Simulation summary

| Formula | Space group | System | Method | Remark | Substitution energy [eV] |
|---|---|---|---|---|---|
| tetragonal CmSe2 | P4/nmm, #129 | Br-on-Se substitution (Br(Se)) (8-fold site), 1 out of 16 | r2SCAN | - | -0.34 |
| rhombohedral AlPtCoTi | R3m, #160 | Sc-on-Ti substitution (Sc(Ti)), 1 out of 8 | SevenNet-l3i5 (machine-learned potential) | - | -0.17 |
| Cu2InSeS2 | Cc | Sb substituting for Se, 1 in 6 | r2SCAN+rVV10 | doubtful: it includes the strain energy of another functional's geometry | 1.23 |
| La8PtAs3Te4 | R-3m | Se substituting for Te (site 1 of 2), 1 in 8 | HSE06 | - | -0.49 |
| YbB2 | P6/mmm | Ga substituting for B, 1 in 36 | PBEsol | - | 1.20 |
| ilmenite-type MgGeO3 | R-3, #148 | Er-on-Mg substitution (Er(Mg)), 1 out of 8 | MACE-MPA-0 (machine-learned potential) | - | -1.25 |
| hexagonal AlTiLa3S7 | P6_3, #173 | Si-on-Al substitution (Si(Al)), 1 out of 4 | PBEsol | - | 1.38 |
| InSb | P3m1 | Se substituting for In, 1 in 18 | HSE06 | doubtful: it includes the strain energy of another functional's geometry | 2.21 |
| monoclinic HgCu2GeSe2Te2 | C2, #5 | Au-on-Hg substitution (Au(Hg)), 1 out of 4 | HSE06 | - | 0.92 |
| orthorhombic Sb2S3 | - | As-on-S substitution (As(S)) (3-fold site), 1 out of 24 | rVV10 | - | 1.72 |
| SrPdF4 | I4/mcm | K substituting for Sr, 1 in 4 | PET-OMat-S (machine-learned potential) | - | 4.20 |
| cubic AlCoMn2 | F-43m, #216 | Li-on-Co substitution (Li(Co)), 1 out of 8 | r2SCAN+rVV10 | doubtful | 1.18 |
| hexagonal Ga2ZnMg5 | P6_3/mmc, #194 | Au-on-Mg substitution (Au(Mg)) (4-fold site), 1 out of 30 | PET-MAD-S 1.6 (machine-learned potential) | - | -0.89 |
| SiN2 | Pa-3 | Zn substituting for Si, 1 in 16 | HSE06 | - | 6.53 |
| tetragonal SiSn | I-4, #82 | Pb-on-Si substitution (Pb(Si)) (next to 4 Si), 1 out of 15 | r2SCAN+rVV10 | doubtful: it includes the strain energy of another functional's geometry | 0.81 |
| B20 PtAl | P213 | Nb substituting for Pt, 1 in 16 | MACE-MPA-0 (machine-learned potential) | - | 2.51 |